DFT results

compound	symmetry	observed	method	calculated bandgap energy [eV]
Li₃In(AsO₄)₂	C2/m, No. 12	-	hybrid DFT (HSE06)	4.47
KNa5Bi2	P3m1	-	hybrid DFT (HSE06)	0.26
wurtzite GaAs	P63mc	GaAs (phase not stated): band gap = 1.43 eV (low-temperature grown)	GW (G0W0 from r2SCAN)	1.45
(XeF₂)(N₂O₄)	P1̄, No. 2	-	r2SCAN+rVV10	2.77